Calculated properties

We ran r²SCAN+rVV10 on TlAlSnTe3 [Cmcm] and found that its nearest neighbours (Al–Te) is 2.60 Å, its nearest neighbours (Sn–Te) is 3.13 Å and its nearest neighbours (Tl–Te) is 3.48 Å.

We ran r2SCAN meta-GGA on Li3Np2PuSe6 [C2/m] and found that its magnetisation is 0.51 T.